DFT results

Crystal & Method & Remark & Result \\
\hline
Pmmn CuTe(001) on F-43m AlP(110) & r2SCAN+rVV10 with HSE06 band edges & this method failed a lab check: a barrier's change between two metals on one substrate & n-SBH 1.11 eV; p-SBH 1.15 eV \\
film of orthorhombic V6Si5 (010) on rhombohedral RhF3 (10-14) & r2SCAN+rVV10 with HSE06 band edges & this method failed a lab check: a barrier's change between two metals on one substrate & n-SBH 1.79 eV; p-SBH 1.41 eV \\
film of tetragonal Nb5Se4 (100) on cubic BaF2 (110) & r2SCAN+rVV10 with HSE06 band edges & this method failed a lab check: a barrier's change between two metals on one substrate & n-SBH 4.54 eV; p-SBH 4.29 eV \\
V/InGaP2 (110) interface & r2SCAN with HSE06 band edges & this method failed a lab check: a barrier's change between two contacts on one III–V crystal; this method failed a lab check: a barrier's change between two nitrides or other such compounds on Si or Ge & n-SBH 0.892 eV; p-SBH 0.841 eV \\
Si0.7Hf0.3O1.71N0.19 on top of 4H-SiC & r2SCAN with hybrid band edges & a learned potential made the glass; this method failed a lab check: barrier for electrons & conduction band offset ΔEc (positive if lower in 4H-SiC) 2.28 eV \\
I4/mmm In(110) on Fm-3m CaTe(100) & r2SCAN+rVV10 with HSE06 band edges & this method failed a lab check: a barrier's change between two metals on one substrate & n-SBH 0.958 eV; p-SBH 1.07 eV \\
film of hexagonal LiPd (10-11) on orthorhombic Si2N2O (100) & r2SCAN+rVV10 with HSE06 band edges & this method failed a lab check: a barrier's change between two metals on one substrate & n-SBH 3.83 eV; p-SBH 2.83 eV \\
film of δ-Ni2Si (001) on monoclinic SrBi2O4 (100) & r2SCAN+rVV10 with HSE06 band edges & this method failed a lab check: a barrier's change between two metals on one substrate & n-SBH 0.505 eV; p-SBH 3.03 eV \\
film of hexagonal WN (10-10) on rhombohedral CaCN2 (01-12) & r2SCAN+rVV10 with HSE06 band edges & this method failed a lab check: a barrier's change between two metals on one substrate & n-SBH 3.21 eV; p-SBH 1.64 eV \\
film of hexagonal TiB2 (0001) on hexagonal CdS (0001)B, coincidence cell 4 & r2SCAN+rVV10 with HSE06 band edges & this method failed a lab check: a barrier's change between two metals on one substrate & n-SBH 0.190 eV; p-SBH 2.00 eV \\
film of trigonal SiTe2 (10-10) on triclinic HfZrO4 (101) [baddeleyite (-101)], coincidence cell 2 & r2SCAN+rVV10 with HSE06 band edges & this method failed a lab check: a barrier's change between two metals on one substrate & n-SBH 2.46 eV; p-SBH 2.91 eV \\
film of cubic YSe (100) on hexagonal BeO (11-20) & r2SCAN+rVV10 with HSE06 band edges & this method failed a lab check: a barrier's change between two metals on one substrate & n-SBH 3.49 eV; p-SBH 6.11 eV \\